harmonic transition-state theory on RPBE//rev-vdW-DF2 gives the reaction Ir(MeCp)(cod)* → Ir(cyclo[CCH2CH2CHCHCH2CH2CH])(MeCp)* + H* on Ir(111) (cod: 1,5-cyclooctadiene) (remark: no saddle was found on the path; the reactant is unbound in this method, so this means little) a log10 of the forward rate constant in s⁻¹ (200 °C) of -3.4, a log10 of the forward rate constant in s⁻¹ (300 °C) of -0.6 and a log10 of the forward rate constant in s⁻¹ (400 °C) of 1.3.
harmonic transition-state theory on rev-vdW-DF2 gives CCHC(O)CCHC* dissociation into CCHC(C)O* and CHC* on Mo(110) (remark: this method missed its lab check on barriers) a log10 of the forward rate constant in s⁻¹ (200 °C) of 6.7, a log10 of the forward rate constant in s⁻¹ (300 °C) of 7.8, a log10 of the forward rate constant in s⁻¹ (400 °C) of 8.6 and a log10 of the backward rate constant in s⁻¹ (300 °C, per site at unit coverages) of 2.4.
harmonic transition-state theory on rev-vdW-DF2 predicts that dissociation of adsorbed SiFI$_{2}$ into SiFI* and I* on Si-terminated t-MoSi$_{2}$(112) (tetragonal) (remark: this method missed its lab check on barriers) has a log10 of the forward rate constant in s⁻¹ (200 °C) of 12.0, a log10 of the forward rate constant in s⁻¹ (300 °C) of 12.1, a log10 of the forward rate constant in s⁻¹ (400 °C) of 12.2 and a log10 of the backward rate constant in s⁻¹ (300 °C, per site at unit coverages) of 9.5.
harmonic transition-state theory on optB88-vdW//rev-vdW-DF2 gives SiClN(CH$_{3}$)$_{2}$(ads) → SiN(CH$_{3}$)$_{2}$(ads) + Cl(ads) on Si-terminated PtSi(011) (axes b < a < c) (remark: the same calculation in rev-vdW-DF2 missed its lab check on barriers) a log10 of the forward rate constant in s⁻¹ (200 °C) of 6.2, a log10 of the forward rate constant in s⁻¹ (300 °C) of 7.6, a log10 of the forward rate constant in s⁻¹ (400 °C) of 8.5 and a log10 of the backward rate constant in s⁻¹ (300 °C, per site at unit coverages) of 5.1.
harmonic transition-state theory on RPBE//rev-vdW-DF2 predicts that the reaction Ru(acac)(CO)* → Ru(acac)* + CO* on Ru/Si-terminated CsCl-type RuSi(110) (acac: acetylacetonate) has a log10 of the forward rate constant in s⁻¹ (200 °C) of 9.2, a log10 of the forward rate constant in s⁻¹ (300 °C) of 10.1, a log10 of the forward rate constant in s⁻¹ (400 °C) of 10.6 and a log10 of the backward rate constant in s⁻¹ (300 °C, per site at unit coverages) of 5.9.
harmonic transition-state theory on optB88-vdW//rev-vdW-DF2 predicts that the decomposition of surface-bound CH$_{3}$CHI to surface-bound CH$_{3}$CH and iodine adatom on Cu(111) (remark: the same calculation in rev-vdW-DF2 missed its lab check on barriers) has a log10 of the forward rate constant in s⁻¹ (200 °C) of 11.8, a log10 of the forward rate constant in s⁻¹ (300 °C) of 12.0, a log10 of the forward rate constant in s⁻¹ (400 °C) of 12.2 and a log10 of the backward rate constant in s⁻¹ (300 °C, per site at unit coverages) of 5.7.
harmonic transition-state theory on rev-vdW-DF2 gives the reaction cyclo[CH(SiH)CHCHCHCH]* → cyclo[CH(Si)CHCHCHCH]* + H* on Ni/Si-terminated NiSi(010) (axes b < a < c) (remark: this method missed its lab check on barriers) a log10 of the forward rate constant in s⁻¹ (200 °C) of 7.4, a log10 of the forward rate constant in s⁻¹ (300 °C) of 8.5 and a log10 of the forward rate constant in s⁻¹ (400 °C) of 9.2.
harmonic transition-state theory on RPBE//rev-vdW-DF2 gives CO$_{2}$* → CO* + O* on Ru(0001) with 9.8 × 10¹⁴ O atoms/cm² present beforehand (A = 1.02 nm²) a log10 of the forward rate constant in s⁻¹ (200 °C) of -3.6, a log10 of the forward rate constant in s⁻¹ (300 °C) of -1.1, a log10 of the forward rate constant in s⁻¹ (400 °C) of 0.7, a log10 of the backward rate constant in s⁻¹ (300 °C, per site at unit coverages) of 1.6 and a log10 of the reaction probability per collision from the gas (300 °C, if the layer doesn't block it) of -16.0.